Formula  Symmetry  Case  Functional  Remark  Result
gaseous FeF2(CO)  -  name: carbonyldifluoroiron  ωB97M-V//ωB97X-D3(BJ)  -  cation relaxation energy (E$_{relaxed}$ − E$_{neutral}$ geometry) -0.28 eV
Co(0001) (clean surface)  -  ordered monolayer of the amine C12H27N (R-NH2 → RNH2*, R = dodecyl), 5.44 molecules per nm², 2 per cell  BEEF-vdW on rev-vdW-DF2 geometries  this kind of calculation missed its lab check; such changes were mostly too negative  WF shift vs. uncoated substrate -3.15 eV
the gas-phase reaction SnEt4 + H2O → SnEt3(OH) + C2H6  -  -  transition-state theory on ωB97M(2)//PBE0-D3(BJ)  not checked against measurements; the barrier from the reactants' complex may be much higher  log10 of the pseudo-first-order rate coefficient (s⁻¹) at 200 °C under 100 Pa of the co-reactant -13.6; log10 of the pseudo-first-order rate coefficient (s⁻¹) at 300 °C under 100 Pa of the co-reactant -10.7; log10 of the pseudo-first-order rate coefficient (s⁻¹) at 400 °C under 100 Pa of the co-reactant -8.6
gaseous nPr  -  name: propyl radical  ωB97M-V//ωB97X-D3(BJ)  -  energy of the rearranged cation relative to the cation at the neutral geometry -1.16 eV
amorphous Si3N4 with 4.3 NH2 and 4.3 NH per nm²  -  reaction RuO4 → RuO4* (in which the surface's Si-N bond parts) at a full inhibitor layer of trichloro(propyl)silane (bound by Si(nPr)Cl3 + H* → SiC3H7Cl2* + HCl; 2.6 per nm²), 1.16 nm² cell  optB88-vdW//r2SCAN+rVV10  not checked against measurements; from a constrained structure, not a true saddle; its edge-sharing tetrahedra may be unusually reactive; its electronic state is in doubt; one patch of a glass that a learned potential made; the slab has a lower form  TS energy relative to separated reactants 3.50 eV; activation barrier from the adsorbed state 4.03 eV; shift of the transition-state energy by the inhibitor, inhibited less uninhibited surface, each at its best site 3.32 eV
NbAs  I4$_1$md, #109  free-standing [100] nanowire (d = 1.02 nm), 16 atoms per repeat, as Nb8As8  RPBE on rescaled r2SCAN geometries  not checked against measurements; partly reconstructed from the ideal cut  energy per atom relative to the bulk crystal at 0 K 0.705 eV per atom; excess energy normalized by the nominal surface area at 0 K 1.60 J/m2
amorphous InGaZnO4 (cooled at 3 K/ps)  -  In atom (bonded to 6 O; 3.88 Å from the defect) at an O vacancy (charge 0; the missing O was bonded to 2 In and 1 Ga; nearest metals Ga at 1.6 Å, In at 1.8 Å, In at 2.4 Å, Ga at 3.3 Å and Zn at 3.4 Å)  HSE06 on r2SCAN geometries  such values missed their lab check, which had only other elements; a learned potential made the glass; the sign means little, as η is near 1  quadrupole coupling constant C_Q of ¹¹⁵In -236 MHz
an O vacancy with added 2 H near the interface of monoclinic HfO2(001) on amorphous SiO2  -  1.5 Å into the monoclinic HfO2 from interface 1  HISS  one site in one model; the passivant doesn't stay bonded at the defect; includes a wider rearrangement of the stack; its depth differs with its charge; not checked against measurements  binding energy (positive if bound) relative to 2 free H atoms (Fermi level at the VBM of monoclinic HfO2) 11.84 eV
Al$_{0.75}$Sc$_{0.25}$N (wurtzite), Ga content 8.33% of cation sites  -  (0001) film at 0% biaxial strain, one quasi-random Al32Sc12Ga4N48 cell, uniform polarization reversal through the layered hexagonal structure  r2SCAN+rVV10  -  P$_s$ along c (ΔP/2) 118.2 μC/cm2; mean displacement of the anion sublattice relative to the cation sublattice 1.112 Å; anion effective charge Z$_{eff}$ averaged over its displacement -3.00 e
free-standing cubic (P-43m) ZrO$_2$(111) slab with 5 cation layers  -  at +1.5% biaxial strain, bare, held to its symmetry  r2SCAN+rVV10  not checked against measurements  E$_{bulk}$(parent crystal, same strain) − E$_{bulk}$(monoclinic P21/c, unstrained) 101.1 meV per cation
alpha-quartz SiO2  P3221  C on O's site next to C on Si's site, charge +1, spin 1/2, about C1 symmetry, nucleus: C with 1 O at 1.33 Å, 1 C at 1.45 Å and 1 Si at 1.93 Å, part of the defect and with the most spin  PBEsol on HSE06 geometries  -  isotropic HFCC for ¹³C 57.4 MHz; b(¹³C) (where A∥ = a + 2b) 52.3 MHz; site spin magnetisation (Voronoi-cell integration) 0.521 electrons
gas-phase reaction Li(dmamp) → Li + dmamp  -  dmamp: 1-dimethylamino-2-methyl-2-propoxo  a collision-limit estimate on r2SCAN-D4//PBE0-D3(BJ)  not checked against measurements  upper bound on log10(k∞/s⁻¹) at 200 °C -23.1; upper bound on log10(k∞/s⁻¹) at 300 °C -16.1; upper bound on log10(k∞/s⁻¹) at 400 °C -11.1
dimerized Si(100)-(2×1) surface saturated with one H atom per dimer atom  -  reaction Si-H* + HfCpCl3 → Si-Cl* + HfH(C5H5)Cl2 (HfCpCl3 = trichloro(cyclopentadienyl)hafnium), 1.18 nm² cell, gas at 10 Pa  transition-state theory on rev-vdW-DF2//r2SCAN+rVV10  this method missed its lab check on sticking probabilities  log10(r$_{net}$ / s⁻¹) per site at 150 °C, competing reactions neglected -10.6; log10(r$_{net}$ / s⁻¹) per site at 250 °C, competing reactions neglected -8.9; log10(r$_{net}$ / s⁻¹) per site at 350 °C, competing reactions neglected -7.7; log10(r$_{net}$ / s⁻¹) per site at 450 °C, competing reactions neglected -6.9
Ru(0001)-(2×2) with 0.25 ML of O in hcp sites  -  C atom (bonded to 2 O and C) of intact adsorbed acetic acid, coverage 0.99 per nm²  r2SCAN on r2SCAN+rVV10 geometries  -  ground-state partial charge on C from Bader analysis 1.59 e; Q$_{Bader}$ of C (final state, incl. core-hole charge) 0.36 e; number of electrons gained by the adsorbate on core-hole formation from Bader analysis, which overestimates the charge transfer 0.88
Ga + Cd system (two neutral atoms in free space)  -  lowest electronic state found, classical scattering by the repulsive part of the potential, by centre-of-mass energy  scalar-relativistic LDA  not checked against measurements  cross section for momentum transfer at an energy of 100 eV 4.43 Å²; cross section for momentum transfer at an energy of 300 eV 2.85 Å²; cross section for momentum transfer at an energy of 1000 eV 1.54 Å²; cross section for momentum transfer at an energy of 3000 eV 0.819 Å²
non-crystalline In-Zn oxide of metal composition In:Zn = 1:2  -  In atom (bonded to 5 O; 3.33 Å from the defect) at interstitial H (charge -1; as H on metal; nearest metals Zn at 1.7 Å, Zn at 1.7 Å, Zn at 1.8 Å, Zn at 2.8 Å and In at 3.2 Å)  HSE06 on r2SCAN geometries  such values missed their lab check, which had only other elements; a learned potential made the glass; it may ionize in a larger cell; usually not the lowest form at this charge  quadrupole coupling constant C_Q of ¹¹⁵In 208 MHz
carbon-doped oxide (SiCOH) with one CH3 for every three Si (amorphous Si$_{30}$C$_{10}$O$_{55}$H$_{30}$ model)  -  one N2 molecule, at one cell's bottleneck, centred 0.53 Å from the nearest atom of the undisturbed glass, closest contact N to H 2.46 Å, at the transition state  r2SCAN+rVV10  the glass is a bond-switching model  maximum guest harmonic frequency in the frozen-host approximation 2490 cm-1; rigid-host harmonic frequency ω of guest mode 2 (in descending order of frequency) 210 cm-1; guest harm. vib. freq. (3rd highest, glass fixed) 180 cm-1; ω$_{harm}$ of the guest (4th highest mode, fixed host) 130 cm-1; ω$_{harm}$ of the guest (5th highest mode, fixed host) 90 cm-1
TiCl4 adsorbed on GaN(0001), with OH on three in four of the top Ga atoms and H2O on the rest  -  coverage 0.95 per nm², intact  rev-vdW-DF2//r2SCAN+rVV10  not checked against measurements; partly dissociated, with a bond stretched by over 18%; the slab has an unscreened polarization field; the surface is metastable, as it has a lower form; a bond of the surface opens  adsorbate binding energy E$_b$ (more negative = stronger binding) -1.00 eV
AlN (wurtzite), Sc content 33.3% of cation sites  -  (0001) film at -2% biaxial strain, one quasi-random Al32Sc16N48 cell, uniform polarization reversal through the layered hexagonal structure  HSE06 on r2SCAN+rVV10 geometries  not checked against measurements  transition-state energy for polarization switching, relative to the initial polar state 374.9 meV per formula unit
SiH(NMe2)3 adsorbed on Si0.5Ge0.5(100)-(2×1), with one H on each dimer atom  -  coverage 0.82 per nm², intact  ωB97M-V//r2SCAN+rVV10  not checked against measurements; one random arrangement of the alloy  adsorbate binding energy E$_b$ (more negative = stronger binding) -0.73 eV
alpha-Al2O3  R-3c  C on O's site, in its lowest form at each charge  DFT-HSE06  the supercell may bias an open shell's anisotropy; not checked against measurements  variation in defect formation energy with Fermi level at the top of the valence band, charge state -1, isotropic volume change of -1.5% 169 meV; variation in defect formation energy with Fermi level at the top of the valence band, charge state -1, isotropic volume change of +1.5% -167 meV; strain-induced shift in formation energy under -2% in-plane biaxial strain on (001), q = -1, E$_F$ = E$_{VBM}$ 296 meV; strain-induced shift in formation energy under +2% in-plane biaxial strain on (001), q = -1, E$_F$ = E$_{VBM}$ -519 meV; change in defect formation energy at -1% strain under uniaxial stress along [100] for charge state -1, most favorable orientation, Fermi level at the VBM 42 meV; change in defect formation energy at +1% strain under uniaxial stress along [100] for charge state -1, most favorable orientation, Fermi level at the VBM -109 meV
rhombohedral LaAlO3  R-3c  interstitial H, charge +1, C1 symmetry, local vibrational mode: the highest of 3, mainly a stretch of O-H  DFT-r2SCAN  -  fraction of the mode's kinetic energy localized on the defect's H atom 0.94; modal KE fraction (O neighbour, 0.98 Å from defect H) 0.06; tilt of the defect H atom's oscillation direction away from the c-axis 44 deg
hydroxylated monoclinic HfO$_2$(-111) with 2.3 terminal and 2.3 bridging OH/nm²  -  reaction O-H* + O-Hf(NEtMe)3* → (O)2Hf(NEtMe)2* + HNEtMe (later ligand exchange; following O-H* + Hf(NEtMe)4 → O-Hf(NEtMe)3* + HNEtMe; the grafted Hf is bonded to two O of the surface), 1.31 nm² cell  r2SCAN+rVV10  -  q$_B$(reacting O, TS) -1.30 e; q$_B$(reacting H, TS) 0.57 e; q$_B$(reacting N, TS) -1.23 e
loss of a C atom from CH$_3$C* to the Al/Ir-terminated IrAl(110) surface, leaving CH$_3$* + C*  -  -  optB88-vdW//rev-vdW-DF2  not checked against measurements  energy change of the surface reaction, each species adsorbed on its own 1.12 eV